harmonic transition-state theory on rev-vdW-DF2 run on elementary step SiH₃Cl* → SiH₂Cl* + H* on NiSi(111) (Ni/Si termination, PF₃ precoverage 2.6 nm⁻²), supercell area of 1.16 nm² (remark: this method missed its lab check on clean surfaces' barriers) finished: common logarithm of the rate constant of the back reaction in s⁻¹ per site, at 300 °C and unit coverages = -2.9, log10 of the reactive sticking probability at 300 °C, assuming no blocking by the layer = -4.7
harmonic transition-state theory on r2SCAN+rVV10//rev-vdW-DF2 run on dissociation of adsorbed Ir(cyclo[C(CH₂CH₂)CHCHCHCH]) into Ir* and cyclo[C(CH₂CH₂)CHCHCHCH]* on Ir(100) (remark: the same calculation in rev-vdW-DF2 missed its lab check on barriers; the surface itself rearranges; the barrier may be far too high, as the path may not begin at the reactant's lowest pose; only an estimate, as no saddle converged) finished: common logarithm of the rate constant of the back reaction in s⁻¹ per site, at 300 °C and unit coverages = 6.4
harmonic transition-state theory on r2SCAN+rVV10//rev-vdW-DF2 run on reaction Rh(hfac)(CO)2* + O* → Rh(CO)2* + CF3C(O)2CHC(CF3)O* on Rh(111), hfac: hexafluoroacetylacetonate (remark: the same calculation in rev-vdW-DF2 missed its lab check on barriers; a ligand is bound by another atom than usual; the saddle is only one stage's, and another may be higher; DFT didn't follow the whole path; the slab's lower magnetic state isn't used) finished: common logarithm of the rate constant of the back reaction in s⁻¹ per site, at 300 °C and unit coverages = 9.6
harmonic transition-state theory on RPBE//rev-vdW-DF2 run on dissociation of adsorbed CH₃OH into adsorbed CH₃O and H on CO-precovered Ru(10-15) (8.9 CO per nm²), supercell area of 1.35 nm² (remark: the layer rearranges into a higher form than its reference, and a lower one may exist; the search may have missed a lower arrangement of the layer) finished: common logarithm of the rate constant of the back reaction in s⁻¹ per site, at 300 °C and unit coverages = 4.9
harmonic transition-state theory on r2SCAN+rVV10//rev-vdW-DF2 run on Langmuir–Hinshelwood step NH₃* + I* → NH₂* + HI* on the (321) surface of Mo precovered with 6.3 I per nm², supercell area of 1.11 nm² (remark: the same calculation in rev-vdW-DF2 missed its lab check on clean surfaces' barriers; an adsorbed state may be short-lived) finished: common logarithm of the rate constant of the back reaction in s⁻¹ per site, at 300 °C and unit coverages = 6.0
harmonic transition-state theory on r2SCAN+rVV10//rev-vdW-DF2 run on Ru(C₂H₄)Cl(CO)₃(a) → RuCl(CO)₃(a) + C₂H₄(a), RuAl(110), Al/Ru termination (remark: the same calculation in rev-vdW-DF2 missed its lab check on barriers; no saddle was found on the path; the slab's lower magnetic state isn't used) finished: common logarithm of the rate constant of the back reaction in s⁻¹ per site, at 300 °C and unit coverages = 2.3
harmonic transition-state theory on optB88-vdW//rev-vdW-DF2 run on surface step MoCl_ads → Mo_ads + Cl_ads on Mo₃Si(110) (Si-terminated) with 5.9 O per nm² preadsorbed, supercell area of 1.35 nm² (remark: the same calculation in rev-vdW-DF2 missed its lab check on clean surfaces' barriers; the layer rearranges into a higher form than its reference, and a lower one may exist; the barrier may be too high, as the path starts above the reactants' lowest state) finished: common logarithm of the rate constant of the back reaction in s⁻¹ per site, at 300 °C and unit coverages = 8.5
harmonic transition-state theory on rev-vdW-DF2 run on reaction SiH3CH3* → CH3* + SiH3* on Si-terminated PtSi(011) (axes b < a < c) precovered with 15.8 Si per nm², supercell area of 1.58 nm² (remark: this method missed its lab check on clean surfaces' barriers; the surface itself rearranges; the layer rearranges into a lower form than its reference; the search may have missed a lower arrangement of the layer) finished: common logarithm of the rate constant of the back reaction in s⁻¹ per site, at 300 °C and unit coverages = -14.5
harmonic transition-state theory on r2SCAN+rVV10//rev-vdW-DF2 run on the reaction cyclo[C(CH3)(SiI3)CHCHCHCH]* → cyclo[C(CH3)(SiI2)CHCHCHCH]* + I* on Si-terminated HfSi(210) (axes b < c < a) (remark: the same calculation in rev-vdW-DF2 missed its lab check on barriers; the barrier may be too low, as DFT didn't follow the whole path; it probably has a faster way to split) finished: common logarithm of the rate constant of the back reaction in s⁻¹ per site, at 300 °C and unit coverages = -2.6, log10 of the reaction probability per gas-surface collision at 300 °C = 0.0